DFT results

According to r2SCAN, Sn₆AuTi₁₀ (space group P-31m) has a 3d-projected electron count per Ti site in the occupied bands of 3.0, a centroid of the occupied Ti 3d PDOS (EF = 0) of -1.41 eV, a 5d-projected electron count per Au site in the occupied bands of 9.5, a centroid of the occupied Au 5d PDOS (EF = 0) of -5.40 eV, a 5s-projected electron count per Sn site in the occupied bands of 1.4 and a centroid of the occupied Sn 5s PDOS (EF = 0) of -7.99 eV. According to r2SCAN+rVV10, C₁₈H₁₄N₄O₂ (space group P-1) has a 2p-projected electron count per C site in the occupied bands of 2.7, a DOS-weighted average of E − E_VBM over occupied C 2p states of -4.83 eV, a 1s-projected electron count per H site in the occupied bands of 0.7, a DOS-weighted average of E − E_VBM over occupied H 1s states of -5.90 eV, a 2p-projected electron count per O site in the occupied bands of 4.6 and a DOS-weighted average of E − E_VBM over occupied O 2p states of -2.88 eV. At the r2SCAN level, IrMn₃Ge (space group P2₁3) shows a 4p-projected electron count per Ge site in the occupied bands of 3.3 and a centroid of the occupied Ge 4p PDOS (EF = 0) of -4.68 eV. According to r2SCAN, Pd₇La (space group Fm-3m) has a 5d-projected electron count per La site in the occupied bands of 2.2, a centroid of the occupied La 5d PDOS (EF = 0) of -3.20 eV, a 4f-projected electron count per La site in the occupied bands of 0.3, a centroid of the occupied La 4f PDOS (EF = 0) of -2.26 eV, a 4d-projected electron count per Pd site in the occupied bands of 9.3 and a centroid of the occupied Pd 4d PDOS (EF = 0) of -2.33 eV. According to r2SCAN, HfAuGe2 (space group P4/nmm) has a 5d-projected electron count per Hf site in the occupied bands of 3.2, a centroid of the occupied Hf 5d PDOS (EF = 0) of -2.74 eV, a 5d-projected electron count per Au site in the occupied bands of 9.6, a centroid of the occupied Au 5d PDOS (EF = 0) of -5.05 eV, a 4s-projected electron count per Ge site in the occupied bands of 1.4 and a centroid of the occupied Ge 4s PDOS (EF = 0) of -8.64 eV. According to r2SCAN, Ac₂O₂CN₂ (space group P-3m1) has a 2p-projected electron count per O site in the occupied bands of 4.7, a DOS-weighted average of E − E_VBM over occupied O 2p states of -1.43 eV, a 2p-projected electron count per N site in the occupied bands of 3.8 and a DOS-weighted average of E − E_VBM over occupied N 2p states of -2.65 eV. According to r2SCAN, Sn₄ZnMg₅ (space group P4/mmm) has a 3d-projected electron count per Zn site in the occupied bands of 10, a centroid of the occupied Zn 3d PDOS (EF = 0) of -7.53 eV, a 5s-projected electron count per Sn site in the occupied bands of 1.8, a centroid of the occupied Sn 5s PDOS (EF = 0) of -7.18 eV, a 5p-projected electron count per Sn site in the occupied bands of 3.4 and a centroid of the occupied Sn 5p PDOS (EF = 0) of -3.01 eV. According to r2SCAN+rVV10, Rb3Sb2OCl10 (space group I4/mmm) has a 2p-projected electron count per O site in the occupied bands of 5.1, a centroid of the occupied O 2p PDOS (EF = 0) of -3.87 eV, a 3p-projected electron count per Cl site in the occupied bands of 5.5 and a centroid of the occupied Cl 3p PDOS (EF = 0) of -3.27 eV. At the r2SCAN+rVV10 level, C₄H₅N₉Zn (space group P2₁/c) shows a 3d-projected electron count per Zn site in the occupied bands of 9.9, a DOS-weighted average of E − E_VBM over occupied Zn 3d states of -4.91 eV, a 2p-projected electron count per C site in the occupied bands of 2.6, a DOS-weighted average of E − E_VBM over occupied C 2p states of -5.54 eV, a 2p-projected electron count per N site in the occupied bands of 3.4 and a DOS-weighted average of E − E_VBM over occupied N 2p states of -4.25 eV. According to r2SCAN, LiGe2N3 (space group Cmc21) has a 4s-projected electron count per Ge site in the occupied bands of 0.9, a DOS-weighted average of E − E_VBM over occupied Ge 4s states of -9.86 eV, a 4p-projected electron count per Ge site in the occupied bands of 1.2, a DOS-weighted average of E − E_VBM over occupied Ge 4p states of -4.11 eV, a 2p-projected electron count per N site in the occupied bands of 4.4 and a DOS-weighted average of E − E_VBM over occupied N 2p states of -2.62 eV. According to r2SCAN, Ti3Ta2Nb2 (space group C2/m) has a 3d-projected electron count per Ti site in the occupied bands of 2.8, a centroid of the occupied Ti 3d PDOS (EF = 0) of -1.13 eV, a 5d-projected electron count per Ta site in the occupied bands of 4.1, a centroid of the occupied Ta 5d PDOS (EF = 0) of -1.65 eV, a 4d-projected electron count per Nb site in the occupied bands of 4.4 and a centroid of the occupied Nb 4d PDOS (EF = 0) of -1.73 eV. At the r2SCAN+rVV10 level, PSe (space group C2/m) shows a 3p-projected electron count per P site in the occupied bands of 3.0, a 4p-projected electron count per Se site in the occupied bands of 4.2 and a DOS-weighted average of E − E_VBM over occupied Se 4p states of -3.63 eV. At the r2SCAN level, Zn₁₂Hf (space group I4/mmm) shows a 5d-projected electron count per Hf site in the occupied bands of 4.0, a centroid of the occupied Hf 5d PDOS (EF = 0) of -2.18 eV, a 3d-projected electron count per Zn site in the occupied bands of 10 and a centroid of the occupied Zn 3d PDOS (EF = 0) of -8.04 eV. According to r2SCAN, Er5S7 (space group C2/m) has a 5d-projected electron count per Er site in the occupied bands of 1.9, a 3p-projected electron count per S site in the occupied bands of 4.7 and a centroid of the occupied S 3p PDOS (EF = 0) of -4.59 eV. According to r2SCAN, Ga₂NiTi₂ (space group P4/mbm) has a 4p-projected electron count per Ga site in the occupied bands of 2.6 and a centroid of the occupied Ga 4p PDOS (EF = 0) of -2.97 eV. According to r2SCAN+rVV10, C₄H₇N₃O₅S (space group Cc) has a 2p-projected electron count per C site in the occupied bands of 2.4, a DOS-weighted average of E − E_VBM over occupied C 2p states of -5.63 eV, a 1s-projected electron count per H site in the occupied bands of 0.5, a DOS-weighted average of E − E_VBM over occupied H 1s states of -7.17 eV, a 2p-projected electron count per O site in the occupied bands of 4.8 and a DOS-weighted average of E − E_VBM over occupied O 2p states of -3.05 eV. According to r2SCAN, RhAg₃Br₂F₆ (space group C2/m) has a 4d-projected electron count per Ag site in the occupied bands of 9.8, a centroid of the occupied Ag 4d PDOS (EF = 0) of -2.34 eV, a 4d-projected electron count per Rh site in the occupied bands of 6.7, a centroid of the occupied Rh 4d PDOS (EF = 0) of -3.24 eV, a 4p-projected electron count per Br site in the occupied bands of 5.3 and a centroid of the occupied Br 4p PDOS (EF = 0) of -2.55 eV. At the r2SCAN level, AlGdO₃ (space group Imma) shows a 2p-projected electron count per O site in the occupied bands of 5.0 and a DOS-weighted average of E − E_VBM over occupied O 2p states of -2.21 eV. According to r2SCAN+U, PdCuO₂ (space group Pmna) has a 3d-projected electron count per Cu site in the occupied bands of 9.2, a DOS-weighted average of E − E_VBM over occupied Cu 3d states of -4.00 eV, a 4d-projected electron count per Pd site in the occupied bands of 8.6, a DOS-weighted average of E − E_VBM over occupied Pd 4d states of -2.05 eV, a 2p-projected electron count per O site in the occupied bands of 5.0 and a DOS-weighted average of E − E_VBM over occupied O 2p states of -4.23 eV. According to r2SCAN, SmAu3Al7 (space group R-3c) has a 5d-projected electron count per Sm site in the occupied bands of 2.4, a centroid of the occupied Sm 5d PDOS (EF = 0) of -2.51 eV, a 5d-projected electron count per Au site in the occupied bands of 9.5, a centroid of the occupied Au 5d PDOS (EF = 0) of -6.09 eV, a 3p-projected electron count per Al site in the occupied bands of 2.2 and a centroid of the occupied Al 3p PDOS (EF = 0) of -3.78 eV. At the r2SCAN level, In₃Rh₂La₃Ge (space group P-62m) shows a 4p-projected electron count per Ge site in the occupied bands of 2.8 and a centroid of the occupied Ge 4p PDOS (EF = 0) of -3.23 eV. According to r2SCAN+rVV10, PS₂ (space group P2₁) has a 3p-projected electron count per P site in the occupied bands of 2.9, a 3p-projected electron count per S site in the occupied bands of 4.3 and a DOS-weighted average of E − E_VBM over occupied S 3p states of -3.37 eV. At the r2SCAN level, Rh₄TiLa₂Ge₃ (space group P-4m2) shows a 4d-projected electron count per Rh site in the occupied bands of 8.3, a centroid of the occupied Rh 4d PDOS (EF = 0) of -2.87 eV, a 4s-projected electron count per Ge site in the occupied bands of 1.4, a centroid of the occupied Ge 4s PDOS (EF = 0) of -9.25 eV, a 4p-projected electron count per Ge site in the occupied bands of 2.8 and a centroid of the occupied Ge 4p PDOS (EF = 0) of -3.39 eV. According to r2SCAN, YScPdPt (space group Amm2) has a 4d-projected electron count per Y site in the occupied bands of 2.1, a centroid of the occupied Y 4d PDOS (EF = 0) of -2.68 eV, a 3d-projected electron count per Sc site in the occupied bands of 1.6, a centroid of the occupied Sc 3d PDOS (EF = 0) of -2.15 eV, a 4d-projected electron count per Pd site in the occupied bands of 9.3 and a centroid of the occupied Pd 4d PDOS (EF = 0) of -3.46 eV.